Calculated properties

With r2SCAN, we obtain for ScCm2NbO7 (space group Imma) a Nb quadrupolar coupling constant C_Q (absolute value) of 92.9 MHz and a highest pure quadrupole resonance frequency of niobium of 15.4 MHz. Calculations on VMoCo6 (space group P4/mmm) with r2SCAN yield a Mo quadrupolar coupling constant C_Q (absolute value) of 0.091 MHz and a highest pure quadrupole resonance frequency of molybdenum of 0.027 MHz. Calculations on KCr(SO4)2 (space group P-3) with r2SCAN+U yield a Cr quadrupolar coupling constant C_Q (absolute value) of 3.41 MHz, a highest pure quadrupole resonance frequency of chromium of 1.70 MHz, a principal EFG component V_zz at the S site of -3.34 ×10²¹ V/m², a (V_xx − V_yy)/V_zz at the S site of 0.00, a S quadrupolar coupling constant C_Q (absolute value) of 5.61 MHz and a highest pure quadrupole resonance frequency of sulfur of 2.80 MHz. With r2SCAN, we obtain for V2Cr2Al (space group R-3m) a Cr quadrupolar coupling constant C_Q (absolute value) of 2.13 MHz, a highest pure quadrupole resonance frequency of chromium of 1.07 MHz, a principal EFG component V_zz at the Al site of 0.21 ×10²¹ V/m², a (V_xx − V_yy)/V_zz at the Al site of 0.00, an Al quadrupolar coupling constant C_Q (absolute value) of 0.753 MHz and a highest pure quadrupole resonance frequency of aluminum of 0.226 MHz. Calculations on Ca2Pt4Ga3As (space group P-4m2) with r2SCAN yield an As quadrupolar coupling constant C_Q (absolute value) of 38.0 MHz and a highest pure quadrupole resonance frequency of arsenic of 19.0 MHz. Calculations on K2PdBr2Cl4 (space group I4/mmm) with r2SCAN+rVV10 yield a Br quadrupolar coupling constant C_Q (absolute value) of 416 MHz, a highest pure quadrupole resonance frequency of bromine of 208 MHz, a principal EFG component V_zz at the Cl site of 26.1 ×10²¹ V/m², a (V_xx − V_yy)/V_zz at the Cl site of 0.01, a Cl quadrupolar coupling constant C_Q (absolute value) of 51.5 MHz and a highest pure quadrupole resonance frequency of chlorine of 25.7 MHz. With r2SCAN, we obtain for MgZr6Bi2 (space group P-62m) a Bi quadrupolar coupling constant C_Q (absolute value) of 127 MHz and a highest pure quadrupole resonance frequency of bismuth of 21.2 MHz. With r2SCAN+U, we obtain for beta-CoSO4 a S quadrupolar coupling constant C_Q (absolute value) of 1.66 MHz and a highest pure quadrupole resonance frequency of sulfur of 0.913 MHz. With r2SCAN, we obtain for PtZnIn (space group P-62m) an In quadrupolar coupling constant C_Q (absolute value) of 23.0 MHz and a highest pure quadrupole resonance frequency of indium of 3.58 MHz. With r2SCAN, we obtain for ordered Mg0.5Hg0.25Zn0.25S (space group I-42m) a Zn quadrupolar coupling constant C_Q (absolute value) of 2.27 MHz, a highest pure quadrupole resonance frequency of zinc of 0.682 MHz, a principal EFG component V_zz at the S site of 5.53 ×10²¹ V/m², a (V_xx − V_yy)/V_zz at the S site of 0.76, a S quadrupolar coupling constant C_Q (absolute value) of 9.28 MHz and a highest pure quadrupole resonance frequency of sulfur of 5.07 MHz. With r2SCAN+rVV10, we obtain for Ga4BiSb2Te (space group I-42m) a Bi quadrupolar coupling constant C_Q (absolute value) of 33.2 MHz, a highest pure quadrupole resonance frequency of bismuth of 5.53 MHz, a principal EFG component V_zz at the Sb site of 1.48 ×10²¹ V/m², a (V_xx − V_yy)/V_zz at the Sb site of 0.00, a Sb quadrupolar coupling constant C_Q (absolute value) of 19.4 MHz and a highest pure quadrupole resonance frequency of antimony of 5.83 MHz. Calculations on ScNiAl (space group Pnma) with r2SCAN yield a Ni quadrupolar coupling constant C_Q (absolute value) of 22.1 MHz, a highest pure quadrupole resonance frequency of nickel of 12.7 MHz, a principal EFG component V_zz at the Al site of 1.33 ×10²¹ V/m², a (V_xx − V_yy)/V_zz at the Al site of 0.96, an Al quadrupolar coupling constant C_Q (absolute value) of 4.70 MHz and a highest pure quadrupole resonance frequency of aluminum of 1.25 MHz. With r2SCAN, we obtain for Ca3HfZr2As6 (space group C2/m) a Zr quadrupolar coupling constant C_Q (absolute value) of 8.43 MHz and a highest pure quadrupole resonance frequency of zirconium of 2.53 MHz. Calculations on LiBiGe2O6 (space group C2/c) with r2SCAN yield a Bi quadrupolar coupling constant C_Q (absolute value) of 97.8 MHz, a highest pure quadrupole resonance frequency of bismuth of 15.1 MHz, a principal EFG component V_zz at the Ge site of -5.84 ×10²¹ V/m², a (V_xx − V_yy)/V_zz at the Ge site of 0.38, a Ge quadrupolar coupling constant C_Q (absolute value) of 27.7 MHz and a highest pure quadrupole resonance frequency of germanium of 4.56 MHz. With r2SCAN+U+rVV10, we obtain for Rb2NiI5 (space group I4mm) a Ni quadrupolar coupling constant C_Q (absolute value) of 29.4 MHz and a highest pure quadrupole resonance frequency of nickel of 14.7 MHz. With r2SCAN, we obtain for MnSbSe (space group P2_1/c) a Sb quadrupolar coupling constant C_Q (absolute value) of 608 MHz, a highest pure quadrupole resonance frequency of antimony of 181 MHz, a principal EFG component V_zz at the Se site of 18.4 ×10²¹ V/m² and a (V_xx − V_yy)/V_zz at the Se site of 0.27.